With r2SCAN, we obtain for HfNb2Ga (Cmcm) an ε′(633 nm) of -4.3 and an imaginary part of the dielectric function at 633 nm of 24. With HSE06, we obtain for LiCdRuF6 (lithium cadmium ruthenium fluoride) (P-31c) a highest Ru on-site moment magnitude within atom-centered spheres of 0.67 μB. Calculations on H2O (dihydrogen monoxide) (C2221) with r2SCAN+rVV10 yield an electron band mass of 0.56 m_e. With r2SCAN, we obtain for the 99Ru nuclear gamma resonance (NGR) spectrum of intermetallic Mn5Co6Ru (Cmmm) a Ru isomer shift relative to Ru metal of 0.07 mm/s, a Mössbauer quadrupole coupling of ruthenium of 0.07 mm/s, a principal EFG component Vzz at the Ru site of 0.88 ×10²¹ V/m² and a η of the EFG at Ru of 0.93. With r2SCAN+rVV10, we obtain for Ba3P2S8 (barium tetrathiophosphate) (P-3m1) an energy above hull (E_hull) of 0.0 meV/atom, a cohesive energy of 4.46 eV atom⁻¹ and a density ρ of 3.68 g/cm^3. Calculations on C8H10N4 (P21/c) with r2SCAN+rVV10 yield an energy above hull (E_hull) of 131 meV/atom, a cohesive energy of 4.83 eV atom⁻¹ and a density ρ of 1.51 g/cm^3. Calculations on Al5As3S3 (Pmm2) with r2SCAN yield an average QTAIM charge of Al of 2.20 e, an average QTAIM charge of As of -2.10 e and an average QTAIM charge of S of -1.56 e. Calculations on the 121Sb nuclear gamma resonance (NGR) spectrum of Li2KSbI6 (R-3) with r2SCAN+rVV10 yield a δIS (Sb, rel. to InSb) of -8.63 mm/s, a Mössbauer quadrupole coupling of antimony of 0.18 mm/s, a principal EFG component Vzz at the Sb site of -0.42 ×10²¹ V/m² and a η of the EFG at Sb of 0.00. With r2SCAN, we obtain for Ru5Al4Si (P4/mmm) a volume-normalized absorption cross section of a small nanosphere in water (400–700 nm) of 23 μm²/μm³ and a volume-normalized absorption cross section of a small nanosphere in water (700–1350 nm) of 5.9 μm²/μm³. Calculations on Zr2Co (C2/m) with r2SCAN yield a bulk resistivity times mean free path along the axis where the product is largest of 22.7 ×10⁻¹⁶ Ω m². Calculations on CrMnNi2 (I4/mmm) with r2SCAN yield an enthalpy of formation of -0.15 eV atom⁻¹. Calculations on Na2Ca2F7 (P-4m2) with r2SCAN yield a conduction-band density-of-states effective mass of 3.3 m_e, a conduction band effective density of states Nc at 300 K of 1.5e+20 cm⁻³, a hole effective mass mh* of 15 m_e, a hole DOS effective mass of 13 m_e, a Nv at 300 K of 1.2e+21 cm⁻³ and a valence-band separation Ev1 − Ev2 within the VBM spin channel of 0.00 eV. Calculations on C13H15BrF4N2 (Cc) with r2SCAN+rVV10 yield an energy above hull (E_hull) of 299 meV/atom, a cohesive energy of 4.59 eV atom⁻¹ and a density ρ of 1.84 g/cm^3. With r2SCAN, we obtain for ScP2O7 (P21) a magnetic moment per atom of 0.10 μB per atom. Calculations on Sc6SbAs2Se3 (C2/m) with r2SCAN yield an average QTAIM charge of Sc of 1.62 e, an average QTAIM charge of Sb of -1.61 e, an average QTAIM charge of As of -1.86 e and an average QTAIM charge of Se of -1.48 e. Calculations on Ba2Si2O5(OH)2·H2O (Fdd2) with r2SCAN yield a principal EFG component Vzz at the Ba site of 9.32 ×10²¹ V/m², a η of the EFG at Ba of 0.58, a size of the Ba NMR quadrupolar coupling CQ of 53.2 MHz, a highest zero-field quadrupole resonance frequency of the Ba nuclei of 28.1 MHz, a principal EFG component Vzz at the Si site of -3.80 ×10²¹ V/m² and a η of the EFG at Si of 0.59. With r2SCAN+U, we obtain for Pu(TeO3)2 (P21/c) an enthalpy of formation of -1.97 eV atom⁻¹. With r2SCAN, we obtain for intermetallic Nb2AuAl (P4/mmm) an ε′(633 nm) of -3.8 and an imaginary part of the dielectric function at 633 nm of 19. With r2SCAN+U, we obtain for Li2PbCuF8 (lithium lead copper fluoride) (Cmmm) a calculated min. direct gap of 2.55 eV and a calculated band gap with SOC of 2.53 eV. With r2SCAN, we obtain for ScOs2 (P63/mmc) a modulus of rigidity of 66.4 GPa, a modulus of elasticity in tension of 183 GPa, a Poisson's ratio ν of 0.38, a density ρ of 14.3 g/cm^3, a bulk modulus of 252 GPa and a universal elastic anisotropy index of 0.00. With r2SCAN, we obtain for ordered Hf0.25Zr0.25Ti0.5N (P2/m) an elastic stiffness C44 of 194 GPa, an elastic stiffness C55 of 194 GPa, an elastic stiffness C66 of 176 GPa, an elastic stiffness C15 of -34.5 GPa, an elastic stiffness C25 of 35.1 GPa and an elastic stiffness C35 of 7.5 GPa. With r2SCAN+rVV10, we obtain for PbCdZnCl6 (P-31c) a centre of gravity of the occupied Zn 3d states with respect to the top of the valence band of -5.37 eV, a Cl 3p orbital occupancy per atom of 5.6 and a centre of gravity of the occupied Cl 3p states with respect to the top of the valence band of -1.93 eV. Calculations on Ba2Ti2F11 (barium titanium fluoride) (P3221) with r2SCAN+U yield an enthalpy of formation of -3.88 eV atom⁻¹. Calculations on HfTaCu2Ge4 (hafnium tantalum copper germanide) (P4mm) with r2SCAN (remark: metallic, and in good metals electrons carry most of the heat) yield a bulk modulus divided by modulus of rigidity of 1.66, a speed of longitudinal sound waves of 5.04 km/s, a speed of sound (transverse waves) of 2.91 km/s, a mean sound speed of 3.23 km/s, a ΘD of 386 K and a minimum lattice thermal conductivity of 0.97 W/m·K.